According to r²SCAN, tetragonal Au4 Ni1 Zn3 (space group No. 123) has a perceptual lightness L* of 87, an a* coordinate in CIELAB color space of 0.00, a yellowness (b*) of 6 and a chroma (C*_ab) of 6.